With PET-MAD-S 1.6 (machine-learned potential), we obtain for rhombohedral NaLuTe2 (space group R-3m, #166) a c44 of 18.32 GPa, a maximum zone-centre vibrational frequency of the computational cell of 149.2 cm^-1, a Poisson's ratio from the Hill-averaged bulk and shear moduli of 0.239, an aggregate compressional wave velocity VP of 3.138 km/s, a transverse sound velocity vt of the polycrystalline aggregate of 1.837 km/s and a Debye temperature from elastic constants of 194.8 K.